DFT (LDA) predicts that monoclinic Cu3AsS4 [Pm] has an average DOS within approximately ±0.2 eV of the Fermi level of 0.454 states/eV per atom.
DFT-r2SCAN gives Zr2Ta2C3 [C2/m] (at 1.5 GPa) an average DOS within approximately ±0.2 eV of the Fermi level of 0.279 states/eV per atom.
DFT (LDA) predicts that hexagonal La4InGaN2 [P-6m2] (at the lattice parameters of Sc4InGaN2) has an average DOS within approximately ±0.2 eV of the Fermi level of 0.737 states/eV per atom.
DFT (LDA) gives trigonal Ti2VSSe5 [P3m1] (shear strain of +1.5% between the [11-20] and [1-100] directions) an average DOS within approximately ±0.2 eV of the Fermi level of 0.410 states/eV per atom, an electron spin polarization in an energy window around EF of 25.45 % and a largest atomic spin magnetic moment of 1.051 Bohr magnetons.